Relaxed structures from a DFT study of the reaction O-H* + Si3H8 → O-SiH2(SiH3)* + SiH4 (first ligand exchange) on hydroxylated α-Al2O3(0001), with 15.3 bridging OH per nm²

They can include metastable forms, forms that only their symmetry keeps from distorting, and reference structures, such as a clean host or a free molecule. Many lattices were held, and may come from another functional. Learned potentials proposed many of the starting structures, and made any amorphous part.

A slab (49 Al, 29 H, 84 O and 3 Si atoms), relaxed in r2SCAN+rVV10 with the first 35 atoms held:
165
Lattice="12.5758 0 0 -6.2879 10.891 0 0 0 25" pbc="T T F"
Al 0.001 0 6
Al 8.085 1.556 6
Al 3.594 3.112 6
Al -0.897 4.668 6
Al 7.187 6.224 6
Al 2.696 7.78 6
Al -1.796 9.335 6
O 11.002 0.59 6.137
O 1.299 1.069 6.137
O 3.871 1.453 6.137
O 6.511 2.146 6.137
O 9.383 2.625 6.137
O -0.621 3.009 6.137
O 2.019 3.702 6.137
O 4.892 4.181 6.137
O 7.464 4.565 6.137
O -2.472 5.258 6.137
O 0.401 5.737 6.137
O 2.972 6.121 6.137
O 5.612 6.814 6.137
O -4.091 7.293 6.137
O -1.519 7.677 6.137
O 1.121 8.369 6.137
O 3.994 8.848 6.137
O 6.565 9.233 6.137
O -3.37 9.925 6.137
O -0.498 10.404 6.137
O 2.074 10.789 6.137
Al 5.391 1.038 7.002
Al 0.899 2.594 7.002
Al 8.984 4.149 7.002
Al 4.492 5.705 7.002
Al 0.001 7.261 7.002
Al -4.491 8.817 7.002
Al 3.594 10.373 7.002
Al 2.695 0.518 7.277
Al 10.78 2.076 7.279
Al 6.29 3.631 7.278
Al 1.796 5.188 7.278
Al -2.693 6.742 7.278
Al 5.39 8.297 7.278
Al 0.899 9.855 7.279
O 4.274 0.069 8.28
O 6.787 0.56 8.277
O 9.599 0.931 8.277
O -0.215 1.621 8.277
O 2.295 2.114 8.278
O 5.105 2.487 8.278
O 7.87 3.177 8.279
O 10.383 3.67 8.278
O 0.615 4.042 8.278
O 3.377 4.735 8.277
O 5.891 5.226 8.274
O 8.703 5.598 8.277
O -1.114 6.291 8.278
O 1.398 6.784 8.275
O 4.21 7.156 8.276
O 6.972 7.844 8.279
O -3.093 8.339 8.275
O -0.283 8.714 8.275
O 2.48 9.402 8.279
O 4.991 9.893 8.275
O -4.775 10.267 8.277
Al 3.592 3.114 9.144
Al 7.191 6.218 9.149
Al -1.794 9.335 9.148
Al 6.287 10.889 9.144
Al 8.087 1.554 9.151
Al -0.896 4.67 9.156
Al 2.696 7.778 9.153
Al 5.387 1.041 9.607
Al 0.896 2.596 9.603
Al 8.989 4.148 9.609
Al 4.491 5.708 9.603
Al -0.002 7.265 9.608
Al -4.492 8.811 9.605
Al 3.587 10.369 9.607
O 2.973 6.353 10.45
O 8.359 0.123 10.46
O 11.184 0.47 10.463
O 1.103 0.964 10.466
O 3.861 1.684 10.467
O 6.695 2.034 10.466
O 9.2 2.517 10.465
O -0.617 3.219 10.464
O 2.203 3.596 10.464
O 4.714 4.074 10.452
O 7.467 4.785 10.458
O -2.277 5.136 10.468
O 0.211 5.631 10.456
O 5.803 6.693 10.461
O 8.304 7.181 10.461
O -1.52 7.906 10.459
O 1.305 8.264 10.462
O 3.808 8.741 10.463
O 6.56 9.447 10.456
O -3.189 9.817 10.456
O -0.691 10.306 10.462
Al 2.685 0.521 11.367
Al 10.784 2.067 11.385
Al 6.296 3.628 11.383
Al 1.801 5.216 11.384
Al -2.68 6.735 11.384
Al 5.39 8.276 11.384
Al 0.896 9.856 11.387
Al 8.066 1.575 11.719
Al 3.587 3.155 11.701
Al -0.887 4.67 11.731
Al 7.178 6.235 11.717
Al 2.676 7.808 11.726
Al -1.829 9.365 11.713
Al 6.249 10.87 11.708
O -4.767 10.448 12.548
O 4.042 0.01 12.616
O 6.94 0.448 12.609
H 4.799 0.625 12.642
O 9.607 1.099 12.567
O -0.438 1.485 12.643
O 2.394 2.061 12.61
O 5.105 2.653 12.565
O 7.664 3.096 12.624
O -2.01 3.539 12.614
H 8.413 3.718 12.645
O 0.658 4.329 12.615
O 3.189 4.672 12.598
O 6.05 5.104 12.602
H 3.933 5.297 12.634
O 8.72 5.76 12.56
O -1.308 6.208 12.617
O 1.526 6.696 12.568
H -0.54 6.809 12.637
O 4.217 7.308 12.556
O 6.77 7.755 12.619
O -2.951 8.225 12.592
H 7.532 8.36 12.633
O -0.29 8.907 12.57
O 2.271 9.329 12.623
O 5.135 9.747 12.604
H 3.022 9.948 12.649
H 0.398 1.968 12.652
H 1.091 3.508 12.869
H 7.34 0.16 13.435
H 2.777 1.768 13.444
H -1.612 3.276 13.448
H 6.443 4.823 13.433
H 1.774 6.327 13.42
H -2.57 7.96 13.435
H 5.525 9.467 13.436
H 9.763 1.378 13.47
H 5.269 2.929 13.467
H 8.898 5.988 13.474
H 4.375 7.539 13.472
H -0.17 9.22 13.468
H -4.571 10.614 13.47
H -0.32 4.737 14.983
H -1.554 8.516 15.004
H 2.236 7.362 15.214
H -2.685 5.202 15.315
H 1.622 9.663 15.635
Si -1.311 5.432 15.836
Si -0.862 7.717 16.053
Si 1.42 8.257 16.068
H -1.26 4.851 17.206
H -1.424 8.191 17.349
H 1.909 8.124 17.465

A slab (49 Al, 29 H, 84 O and 3 Si atoms), relaxed in r2SCAN+rVV10 with the first 35 atoms held:
165
Lattice="12.5758 0 0 -6.2879 10.891 0 0 0 25" pbc="T T F"
Al 0.001 0 6
Al 8.085 1.556 6
Al 3.594 3.112 6
Al -0.897 4.668 6
Al 7.187 6.224 6
Al 2.696 7.78 6
Al -1.796 9.335 6
O 11.002 0.59 6.137
O 1.299 1.069 6.137
O 3.871 1.453 6.137
O 6.511 2.146 6.137
O 9.383 2.625 6.137
O -0.621 3.009 6.137
O 2.019 3.702 6.137
O 4.892 4.181 6.137
O 7.464 4.565 6.137
O -2.472 5.258 6.137
O 0.401 5.737 6.137
O 2.972 6.121 6.137
O 5.612 6.814 6.137
O -4.091 7.293 6.137
O -1.519 7.677 6.137
O 1.121 8.369 6.137
O 3.994 8.848 6.137
O 6.565 9.233 6.137
O -3.37 9.925 6.137
O -0.498 10.404 6.137
O 2.074 10.788 6.137
Al 5.39 1.038 7.002
Al 0.899 2.594 7.002
Al 8.984 4.149 7.002
Al 4.492 5.705 7.002
Al 0.001 7.261 7.002
Al -4.49 8.817 7.002
Al 3.594 10.373 7.002
Al 2.696 0.519 7.279
Al 10.78 2.075 7.279
Al 6.289 3.631 7.278
Al 1.798 5.187 7.278
Al -2.694 6.743 7.278
Al 5.39 8.298 7.279
Al 0.899 9.854 7.278
O 4.276 0.067 8.279
O 6.788 0.559 8.276
O 9.599 0.932 8.277
O -0.215 1.623 8.279
O 2.296 2.116 8.277
O 5.107 2.488 8.277
O 7.87 3.178 8.278
O 10.381 3.671 8.275
O 0.617 4.044 8.277
O 3.377 4.734 8.28
O 5.889 5.226 8.276
O 8.7 5.6 8.277
O -1.114 6.291 8.278
O 1.398 6.783 8.276
O 4.208 7.155 8.278
O 6.971 7.846 8.279
O -3.093 8.338 8.277
O -0.282 8.711 8.277
O 2.48 9.402 8.279
O 4.991 9.894 8.277
O -4.774 10.267 8.277
Al 0.002 -0.001 9.149
Al 8.086 1.554 9.15
Al 3.595 3.11 9.149
Al -0.896 4.667 9.147
Al 7.187 6.222 9.15
Al 2.696 7.778 9.15
Al -1.795 9.334 9.15
Al 5.388 1.038 9.607
Al 0.896 2.594 9.607
Al 8.98 4.15 9.606
Al 4.488 5.705 9.607
Al -0.002 7.263 9.606
Al -4.493 8.817 9.607
Al 3.591 10.373 9.607
O 8.361 0.121 10.46
O 11.187 0.477 10.463
O 1.112 0.964 10.462
O 3.867 1.678 10.456
O 6.698 2.033 10.46
O 9.197 2.52 10.461
O -0.623 3.234 10.458
O 2.202 3.59 10.469
O 4.703 4.076 10.463
O 7.461 4.789 10.458
O -2.288 5.146 10.46
O 0.213 5.633 10.459
O 2.97 6.343 10.462
O 5.797 6.701 10.464
O 8.297 7.187 10.462
O -1.521 7.901 10.459
O 1.307 8.257 10.463
O 3.807 8.742 10.462
O 6.564 9.457 10.46
O -3.186 9.813 10.464
O -0.685 10.299 10.462
Al 2.697 0.517 11.383
Al 10.78 2.073 11.382
Al 6.292 3.628 11.381
Al 1.795 5.184 11.384
Al -2.695 6.741 11.383
Al 5.392 8.296 11.382
Al 0.9 9.852 11.384
Al 12.555 0.019 11.716
Al 8.064 1.576 11.717
Al 3.575 3.13 11.716
Al -0.924 4.687 11.71
Al 7.164 6.242 11.718
Al 2.674 7.799 11.717
Al -1.818 9.355 11.717
O 5.121 2.648 12.544
O 6.94 0.442 12.604
H 4.824 0.602 12.639
O 9.606 1.1 12.565
O -0.422 1.543 12.616
O 2.453 2 12.608
H 0.332 2.16 12.637
O 7.662 3.097 12.621
O -2.047 3.555 12.602
H 8.417 3.712 12.643
O 0.614 4.218 12.57
O 3.172 4.65 12.636
O 6.038 5.108 12.601
H 3.926 5.268 12.644
O 8.706 5.766 12.561
O -1.322 6.208 12.621
O 1.551 6.665 12.603
H -0.57 6.828 12.64
O 4.215 7.321 12.564
O 6.762 7.764 12.623
O -2.943 8.221 12.604
H 7.518 8.378 12.645
O -0.276 8.878 12.562
O 2.272 9.319 12.624
O 5.143 9.776 12.606
H 3.026 9.936 12.647
O -4.768 10.437 12.565
O -2.219 10.877 12.623
H 7.337 0.157 13.432
H 2.855 1.707 13.431
H -1.652 3.278 13.434
H 6.425 4.822 13.433
H 1.946 6.388 13.435
H -2.547 7.936 13.432
H 5.545 9.487 13.43
H 9.773 1.372 13.469
H 5.298 2.873 13.459
H 0.724 4.583 13.451
H 8.876 6.02 13.468
H 4.383 7.588 13.468
H -0.108 9.135 13.469
H -4.608 10.707 13.47
H 1.202 1.445 15.135
H 4.198 3.008 15.128
H 1.001 5.394 15.097
H 4.509 5.415 15.23
H -0.923 2.525 15.561
Si 3.873 4.244 15.883
Si 0.482 2.388 16.023
Si 1.56 4.466 16.12
H 4.459 4.085 17.241
H 0.466 1.816 17.395
H 1.259 5.09 17.437

A slab (49 Al, 25 H, 84 O and 2 Si atoms), relaxed in r2SCAN+rVV10 with the first 35 atoms held:
160
Lattice="12.5758 0 0 -6.2879 10.891 0 0 0 25" pbc="T T F"
Al 0.001 0 6
Al 8.085 1.556 6
Al 3.594 3.112 6
Al -0.897 4.668 6
Al 7.187 6.224 6
Al 2.696 7.78 6
Al -1.796 9.335 6
O 11.002 0.59 6.137
O 1.299 1.069 6.137
O 3.871 1.453 6.137
O 6.511 2.146 6.137
O 9.383 2.625 6.137
O -0.621 3.009 6.137
O 2.019 3.702 6.137
O 4.892 4.181 6.137
O 7.464 4.565 6.137
O -2.472 5.258 6.137
O 0.401 5.737 6.137
O 2.972 6.121 6.137
O 5.612 6.814 6.137
O -4.091 7.293 6.137
O -1.519 7.677 6.137
O 1.121 8.369 6.137
O 3.994 8.848 6.137
O 6.565 9.233 6.137
O -3.37 9.925 6.137
O -0.498 10.404 6.137
O 2.074 10.789 6.137
Al 5.391 1.038 7.002
Al 0.899 2.594 7.002
Al 8.984 4.149 7.002
Al 4.492 5.705 7.002
Al 0.001 7.261 7.002
Al -4.491 8.817 7.002
Al 3.594 10.373 7.002
Al 2.696 0.519 7.277
Al 10.78 2.075 7.279
Al 6.289 3.63 7.277
Al 1.797 5.187 7.279
Al -2.693 6.742 7.278
Al 5.389 8.3 7.278
Al 0.9 9.855 7.277
O 4.279 0.064 8.277
O 6.789 0.56 8.276
O 9.598 0.935 8.277
O -0.214 1.624 8.277
O 2.297 2.114 8.274
O 5.107 2.488 8.277
O 7.867 3.18 8.281
O 10.379 3.672 8.276
O 0.617 4.045 8.278
O 3.377 4.735 8.28
O 5.887 5.226 8.277
O 8.697 5.598 8.277
O -1.11 6.287 8.28
O 1.402 6.78 8.279
O 4.205 7.152 8.281
O 6.97 7.847 8.276
O -3.092 8.337 8.273
O -0.278 8.709 8.276
O 2.478 9.405 8.275
O 4.991 9.897 8.274
O -4.772 10.268 8.274
Al 3.592 3.109 9.145
Al 7.184 6.225 9.142
Al 2.694 7.786 9.149
Al -1.79 9.329 9.146
Al 0.002 0.002 9.152
Al 8.087 1.556 9.153
Al -0.896 4.664 9.151
Al 5.391 1.031 9.605
Al 0.894 2.593 9.608
Al 8.979 4.152 9.607
Al 4.486 5.705 9.606
Al 0.007 7.257 9.609
Al -4.491 8.821 9.601
Al 3.593 10.38 9.608
O 8.304 7.186 10.447
O 3.808 8.742 10.447
O 6.569 9.468 10.447
O 8.363 0.125 10.461
O 11.189 0.488 10.46
O 1.115 0.964 10.462
O 3.868 1.665 10.455
O 6.693 2.033 10.463
O 9.19 2.525 10.466
O -0.626 3.237 10.455
O 2.206 3.581 10.462
O 4.699 4.072 10.465
O 7.453 4.795 10.466
O -2.287 5.147 10.461
O 0.225 5.635 10.477
O 2.968 6.326 10.486
O 5.794 6.709 10.461
O -1.517 7.896 10.454
O 1.318 8.247 10.463
O -3.179 9.806 10.457
O -0.676 10.292 10.46
Al 2.695 0.496 11.384
Al 10.778 2.08 11.388
Al 6.28 3.63 11.372
Al 1.806 5.169 11.411
Al -2.695 6.739 11.377
Al 5.403 8.337 11.38
Al 0.917 9.844 11.382
Al -0.018 0.034 11.728
Al 8.057 1.585 11.725
Al 3.56 3.083 11.706
Al -0.915 4.692 11.718
Al 7.178 6.266 11.698
Al 2.717 7.777 11.711
Al -1.808 9.348 11.709
O -0.265 8.863 12.549
O 6.945 0.434 12.607
H 4.835 0.582 12.638
O 9.598 1.121 12.567
O -0.423 1.556 12.621
O 2.438 1.966 12.597
H 0.328 2.175 12.641
O 5.117 2.663 12.55
O 7.635 3.123 12.617
O -2.045 3.569 12.601
H 8.391 3.736 12.648
O 0.625 4.216 12.553
O 3.151 4.576 12.647
O 5.977 5.175 12.6
O 8.694 5.766 12.562
O -1.324 6.218 12.615
H -0.616 6.884 12.601
O 4.264 7.431 12.602
O 6.785 7.784 12.591
O -2.938 8.219 12.594
H 7.532 8.406 12.631
O 2.285 9.297 12.613
O 5.122 9.808 12.567
O -4.766 10.421 12.553
O -2.212 10.863 12.619
H 3.98 5.063 12.71
O 1.631 6.669 12.689
H 3.051 9.898 12.661
H 4.699 6.585 12.763
H 7.334 0.15 13.439
H 2.811 1.697 13.441
H -1.667 3.29 13.44
H -2.562 7.944 13.435
H 5.35 9.45 13.43
H 9.781 1.345 13.479
H 5.307 2.833 13.473
H 0.804 4.419 13.477
H 6.33 4.913 13.456
H 8.851 6.042 13.466
H -0.11 9.089 13.467
H -4.6 10.642 13.47
Si 1.646 6.723 14.325
H 0.624 7.688 14.83
H 1.2 5.406 14.878
H 4.755 6.291 15.131
H 4.113 8.633 15.236
Si 3.646 7.237 15.419
H 3.33 7.079 16.872

A slab (49 Al, 25 H, 84 O and 2 Si atoms), relaxed in r2SCAN+rVV10 with the first 35 atoms held:
160
Lattice="12.5758 0 0 -6.2879 10.891 0 0 0 25" pbc="T T F"
Al 0.001 0 6
Al 8.085 1.556 6
Al 3.594 3.112 6
Al -0.897 4.668 6
Al 7.187 6.224 6
Al 2.696 7.78 6
Al -1.796 9.335 6
O 11.002 0.59 6.137
O 1.299 1.069 6.137
O 3.871 1.453 6.137
O 6.511 2.146 6.137
O 9.383 2.625 6.137
O -0.621 3.009 6.137
O 2.019 3.702 6.137
O 4.892 4.181 6.137
O 7.464 4.565 6.137
O -2.472 5.258 6.137
O 0.401 5.737 6.137
O 2.972 6.121 6.137
O 5.612 6.814 6.137
O -4.091 7.293 6.137
O -1.519 7.677 6.137
O 1.121 8.369 6.137
O 3.994 8.848 6.137
O 6.565 9.233 6.137
O -3.37 9.925 6.137
O -0.498 10.404 6.137
O 2.074 10.789 6.137
Al 5.391 1.038 7.002
Al 0.899 2.594 7.002
Al 8.984 4.149 7.002
Al 4.492 5.705 7.002
Al 0.001 7.261 7.002
Al -4.491 8.817 7.002
Al 3.594 10.373 7.002
Al 2.696 0.518 7.277
Al 10.78 2.076 7.279
Al 6.29 3.631 7.278
Al 1.796 5.189 7.279
Al -2.693 6.742 7.279
Al 5.39 8.298 7.278
Al 0.899 9.855 7.278
O 4.275 0.068 8.28
O 6.786 0.559 8.276
O 9.599 0.932 8.276
O -0.214 1.624 8.278
O 2.296 2.116 8.277
O 5.105 2.486 8.276
O 7.87 3.177 8.278
O 10.384 3.669 8.276
O 0.615 4.045 8.28
O 3.376 4.737 8.279
O 5.889 5.226 8.272
O 8.702 5.598 8.275
O -1.111 6.291 8.281
O 1.399 6.784 8.278
O 4.208 7.154 8.278
O 6.971 7.844 8.277
O -3.093 8.338 8.275
O -0.282 8.713 8.276
O 2.479 9.403 8.278
O 4.991 9.894 8.274
O -4.775 10.268 8.276
Al 0 0 9.144
Al 3.593 3.115 9.139
Al 7.189 6.218 9.147
Al -1.795 9.333 9.15
Al 8.087 1.554 9.15
Al -0.897 4.669 9.157
Al 2.695 7.782 9.151
Al 5.388 1.038 9.606
Al 0.898 2.598 9.605
Al 8.986 4.147 9.608
Al 4.489 5.707 9.605
Al 0 7.265 9.611
Al -4.493 8.812 9.603
Al 3.589 10.373 9.606
O 4.714 4.068 10.445
O 8.359 0.126 10.455
O 11.185 0.474 10.462
O 1.105 0.962 10.463
O 3.86 1.678 10.462
O 6.694 2.033 10.463
O 9.202 2.519 10.465
O -0.612 3.227 10.471
O 2.201 3.597 10.467
O 7.464 4.785 10.456
O -2.277 5.136 10.459
O 0.222 5.641 10.476
O 2.969 6.354 10.467
O 5.801 6.695 10.457
O 8.3 7.182 10.456
O -1.522 7.907 10.458
O 1.306 8.264 10.464
O 3.812 8.741 10.456
O 6.561 9.45 10.454
O -3.189 9.814 10.458
O -0.689 10.302 10.466
Al 2.684 0.514 11.371
Al 10.787 2.072 11.39
Al 6.295 3.624 11.386
Al 1.81 5.217 11.404
Al -2.693 6.734 11.374
Al 5.396 8.281 11.383
Al 0.899 9.858 11.384
Al 8.067 1.576 11.718
Al 3.589 3.133 11.687
Al -0.892 4.683 11.731
Al 7.17 6.234 11.715
Al 2.69 7.815 11.721
Al -1.826 9.363 11.718
Al 6.249 10.873 11.708
O -4.769 10.445 12.547
O 4.044 0.006 12.614
O 6.937 0.446 12.601
H 4.797 0.625 12.646
O 9.61 1.103 12.565
O -0.431 1.492 12.639
H 0.414 1.96 12.645
O 2.387 2.056 12.597
O 5.103 2.648 12.564
O 7.661 3.096 12.62
O -2.007 3.547 12.614
H 8.404 3.723 12.647
O 0.653 4.358 12.639
O 3.209 4.656 12.577
O 6.034 5.106 12.588
H 3.961 5.275 12.607
O 8.709 5.755 12.553
O -1.336 6.215 12.594
H -0.621 6.872 12.627
O 4.232 7.317 12.55
O 6.773 7.756 12.615
O -2.951 8.226 12.598
H 7.537 8.358 12.635
O -0.286 8.886 12.577
O 2.275 9.34 12.599
O 5.131 9.754 12.597
H 3.024 9.961 12.638
O 1.611 6.695 12.662
H 1.059 3.527 12.905
H 7.323 0.168 13.437
H 6.375 4.848 13.449
H -2.572 7.941 13.435
H 5.495 9.481 13.443
H 9.769 1.362 13.473
H 2.744 1.789 13.451
H 5.245 2.926 13.471
H -1.618 3.294 13.457
H 8.893 5.988 13.463
H 4.39 7.535 13.47
H -0.144 9.175 13.481
H -4.574 10.609 13.47
Si 1.575 6.557 14.297
H 0.177 6.573 14.804
H 2.227 7.777 14.866
H 2.244 3.427 15.013
H 4.191 4.856 15.16
Si 2.712 4.801 15.332
H 2.481 4.971 16.802

A slab (49 Al, 25 H, 84 O and 2 Si atoms), relaxed in r2SCAN+rVV10 with the first 35 atoms held:
160
Lattice="12.5758 0 0 -6.2879 10.891 0 0 0 25" pbc="T T F"
Al 0.001 0 6
Al 8.085 1.556 6
Al 3.594 3.112 6
Al -0.897 4.668 6
Al 7.187 6.224 6
Al 2.696 7.78 6
Al -1.796 9.335 6
O 11.002 0.59 6.137
O 1.299 1.069 6.137
O 3.871 1.453 6.137
O 6.511 2.146 6.137
O 9.383 2.625 6.137
O -0.621 3.009 6.137
O 2.019 3.702 6.137
O 4.892 4.181 6.137
O 7.464 4.565 6.137
O -2.472 5.258 6.137
O 0.401 5.737 6.137
O 2.972 6.121 6.137
O 5.612 6.814 6.137
O -4.091 7.293 6.137
O -1.519 7.677 6.137
O 1.121 8.369 6.137
O 3.994 8.848 6.137
O 6.565 9.233 6.137
O -3.37 9.925 6.137
O -0.498 10.404 6.137
O 2.074 10.789 6.137
Al 5.391 1.038 7.002
Al 0.899 2.594 7.002
Al 8.984 4.149 7.002
Al 4.492 5.705 7.002
Al 0.001 7.261 7.002
Al -4.491 8.817 7.002
Al 3.594 10.373 7.002
Al 2.695 0.519 7.277
Al 10.78 2.075 7.278
Al 6.289 3.631 7.278
Al 1.798 5.187 7.279
Al -2.694 6.742 7.278
Al 5.391 8.298 7.279
Al 0.899 9.855 7.277
O 4.277 0.067 8.276
O 6.789 0.56 8.276
O 9.599 0.932 8.277
O -0.215 1.623 8.277
O 2.297 2.115 8.274
O 5.108 2.487 8.276
O 7.869 3.178 8.278
O 10.38 3.671 8.274
O 0.616 4.045 8.277
O 3.377 4.737 8.281
O 5.889 5.226 8.274
O 8.7 5.6 8.276
O -1.111 6.289 8.281
O 1.398 6.783 8.28
O 4.205 7.153 8.282
O 6.971 7.846 8.277
O -3.092 8.338 8.275
O -0.281 8.71 8.277
O 2.477 9.402 8.279
O 4.991 9.894 8.275
O -4.774 10.267 8.275
Al 0.002 0 9.148
Al 8.087 1.556 9.15
Al 3.595 3.11 9.147
Al -0.897 4.664 9.149
Al 7.186 6.221 9.149
Al 2.694 7.782 9.15
Al -1.793 9.335 9.144
Al 5.39 1.039 9.605
Al 0.897 2.594 9.606
Al 8.981 4.151 9.606
Al 4.487 5.705 9.61
Al -0.001 7.26 9.608
Al -4.493 8.817 9.604
Al 3.592 10.374 9.607
O 8.362 0.12 10.461
O 11.188 0.479 10.461
O 1.112 0.964 10.459
O 3.871 1.675 10.457
O 6.698 2.032 10.464
O 9.198 2.52 10.461
O -0.625 3.235 10.451
O 2.21 3.585 10.457
O 4.709 4.073 10.459
O 7.463 4.789 10.459
O -2.285 5.146 10.462
O 0.222 5.637 10.475
O 2.955 6.343 10.478
O 5.8 6.7 10.456
O 8.298 7.187 10.459
O -1.518 7.9 10.462
O 1.302 8.255 10.476
O 3.804 8.74 10.455
O 6.564 9.458 10.454
O -3.185 9.814 10.456
O -0.682 10.3 10.457
Al 2.694 0.517 11.381
Al 10.783 2.076 11.382
Al 6.293 3.629 11.384
Al 1.805 5.17 11.396
Al -2.7 6.74 11.382
Al 5.398 8.3 11.378
Al 0.903 9.853 11.382
Al 12.554 0.02 11.717
Al 8.067 1.577 11.718
Al 3.579 3.124 11.711
Al -0.916 4.69 11.716
Al 7.163 6.243 11.717
Al 2.685 7.794 11.716
Al -1.824 9.356 11.703
O 0.63 4.21 12.535
O 4.238 7.321 12.526
O 6.951 0.438 12.612
H 4.814 0.611 12.637
O 9.609 1.104 12.562
O -0.42 1.545 12.617
O 2.448 1.999 12.6
H 0.339 2.154 12.628
O 5.118 2.649 12.56
O 7.663 3.098 12.621
O -2.038 3.56 12.604
H 8.416 3.715 12.646
O 3.177 4.645 12.61
O 6.039 5.109 12.603
H 3.926 5.265 12.638
O 8.705 5.767 12.562
O -1.323 6.215 12.616
H -0.61 6.874 12.609
O 6.767 7.767 12.616
O -2.945 8.224 12.596
H 7.525 8.379 12.641
O -0.288 8.903 12.586
O 2.277 9.309 12.626
O 5.137 9.78 12.594
O -4.767 10.435 12.556
O -2.219 10.876 12.616
O 1.591 6.683 12.702
H 3.037 9.919 12.657
H 7.361 0.161 13.437
H 2.835 1.717 13.433
H -1.645 3.275 13.434
H 6.432 4.827 13.434
H -2.562 7.966 13.44
H -0.218 9.369 13.424
H 5.505 9.488 13.433
H 9.775 1.362 13.47
H 5.282 2.906 13.468
H 0.841 4.349 13.462
H 8.876 6.03 13.467
H 4.412 7.475 13.455
H -4.594 10.676 13.467
Si 1.65 6.622 14.33
H 1.334 5.254 14.845
H 2.999 6.933 14.882
H -1.27 7.686 15.276
H 0.359 9.439 15.33
Si 0.166 7.973 15.533
H 0.416 7.71 16.979

A slab (49 Al, 25 H, 84 O and 2 Si atoms), relaxed in r2SCAN+rVV10 with the first 35 atoms held:
160
Lattice="12.5758 0 0 -6.2879 10.891 0 0 0 25" pbc="T T F"
Al 0.001 0 6
Al 8.085 1.556 6
Al 3.594 3.112 6
Al -0.897 4.668 6
Al 7.187 6.224 6
Al 2.696 7.78 6
Al -1.796 9.335 6
O 11.002 0.59 6.137
O 1.299 1.069 6.137
O 3.871 1.453 6.137
O 6.511 2.146 6.137
O 9.383 2.625 6.137
O -0.621 3.009 6.137
O 2.019 3.702 6.137
O 4.892 4.181 6.137
O 7.464 4.565 6.137
O -2.472 5.258 6.137
O 0.401 5.737 6.137
O 2.972 6.121 6.137
O 5.612 6.814 6.137
O -4.091 7.293 6.137
O -1.519 7.677 6.137
O 1.121 8.369 6.137
O 3.994 8.848 6.137
O 6.565 9.233 6.137
O -3.37 9.925 6.137
O -0.498 10.404 6.137
O 2.074 10.788 6.137
Al 5.39 1.038 7.002
Al 0.899 2.594 7.002
Al 8.984 4.149 7.002
Al 4.492 5.705 7.002
Al 0.001 7.261 7.002
Al -4.49 8.817 7.002
Al 3.594 10.373 7.002
Al 2.695 0.518 7.278
Al 10.78 2.075 7.279
Al 6.29 3.631 7.278
Al 1.797 5.189 7.279
Al -2.693 6.742 7.279
Al 5.391 8.298 7.279
Al 0.898 9.855 7.278
O 4.274 0.069 8.281
O 6.786 0.56 8.277
O 9.599 0.932 8.277
O -0.214 1.623 8.278
O 2.296 2.116 8.279
O 5.105 2.487 8.278
O 7.871 3.176 8.279
O 10.384 3.669 8.276
O 0.616 4.045 8.28
O 3.376 4.737 8.28
O 5.89 5.225 8.272
O 8.703 5.598 8.276
O -1.111 6.291 8.28
O 1.398 6.784 8.276
O 4.208 7.154 8.279
O 6.972 7.844 8.278
O -3.093 8.339 8.275
O -0.283 8.713 8.276
O 2.479 9.403 8.276
O 4.991 9.894 8.274
O -4.775 10.268 8.277
Al -0.001 0 9.146
Al 3.593 3.114 9.144
Al 7.19 6.218 9.148
Al 2.694 7.782 9.148
Al 8.086 1.554 9.152
Al -0.896 4.669 9.153
Al -1.795 9.334 9.151
Al 5.386 1.039 9.608
Al 0.898 2.597 9.606
Al 8.988 4.146 9.608
Al 4.489 5.708 9.606
Al -0.001 7.266 9.609
Al -4.492 8.812 9.604
Al 3.589 10.373 9.607
O 8.359 0.122 10.459
O 11.185 0.474 10.463
O 1.103 0.964 10.467
O 3.86 1.682 10.467
O 6.695 2.033 10.464
O 9.201 2.517 10.466
O -0.616 3.223 10.465
O 2.204 3.598 10.468
O 4.714 4.073 10.452
O 7.468 4.784 10.457
O -2.275 5.138 10.46
O 0.223 5.642 10.472
O 2.963 6.353 10.464
O 5.806 6.693 10.455
O 8.303 7.182 10.458
O -1.524 7.905 10.456
O 1.308 8.264 10.461
O 3.81 8.74 10.453
O 6.561 9.449 10.454
O -3.19 9.815 10.461
O -0.691 10.302 10.464
Al 2.684 0.519 11.373
Al 10.785 2.069 11.394
Al 6.298 3.626 11.384
Al 1.812 5.218 11.406
Al -2.688 6.734 11.377
Al 5.397 8.279 11.381
Al 0.897 9.855 11.386
Al 8.066 1.572 11.721
Al 3.591 3.147 11.698
Al -0.892 4.676 11.72
Al 7.174 6.234 11.715
Al 2.688 7.81 11.712
Al -1.828 9.367 11.72
Al 6.247 10.869 11.711
O 4.235 7.309 12.523
O -4.769 10.448 12.55
O 4.041 0.01 12.616
O 6.933 0.443 12.598
H 4.797 0.624 12.648
O 9.606 1.1 12.567
O 2.382 2.064 12.6
O 5.106 2.649 12.565
O 7.663 3.094 12.622
O -2.011 3.549 12.608
H 8.414 3.714 12.645
O 0.659 4.312 12.604
O 3.196 4.66 12.6
O 6.046 5.104 12.599
H 3.941 5.285 12.638
O 8.718 5.758 12.556
O -1.31 6.214 12.602
H -0.599 6.877 12.579
O 6.774 7.755 12.615
O -2.943 8.223 12.603
H 7.536 8.36 12.636
O -0.284 8.884 12.551
O 2.271 9.32 12.619
O 5.127 9.747 12.592
O -0.449 1.475 12.652
H 0.391 1.943 12.714
O 1.593 6.696 12.667
H 3.022 9.94 12.658
H 1.09 3.46 12.757
H 7.293 0.162 13.444
H 6.428 4.828 13.437
H -2.559 7.941 13.438
H 5.477 9.47 13.443
H 9.773 1.357 13.474
H 2.73 1.803 13.46
H 5.262 2.922 13.47
H -1.64 3.321 13.467
H 8.894 5.996 13.467
H 4.381 7.464 13.457
H -0.093 9.051 13.475
H -4.574 10.603 13.473
Si 1.581 6.627 14.305
H 0.722 7.734 14.832
H 2.937 6.906 14.868
H 1.592 3.469 15.09
H -0.636 4.413 15.13
Si 0.805 4.701 15.356
H 0.939 4.963 16.824
